Simulation summary

WO(C$_2$H$_5$)Cl$_3$* + H* → WOCl$_3$* + C$_2$H$_6$* on W(110); rev-vdW-DF2 (remark: a lower path, on which other bonds change too, may exist; the barrier may be far too high, as the path may not begin at the reactant's lowest pose); W–C distance in the transition state, breaking bond 2.40 angstrom; length of the forming C-H bond in the transition state 1.34 angstrom; magnitude of the imaginary frequency at the transition state in the rigid-slab approximation 464 cm-1; transition-state net Bader charge of the adsorbate -1.99 e; zero-point vibrational energy correction to the forward reaction barrier 0.01 eV